orthorhombic ordered Ga0.2Al0.8N (space group Imm2, orthorhombic) / PBEsol (remark: doubtful) / mh* (harmonic average over directions) 0.900 mₑ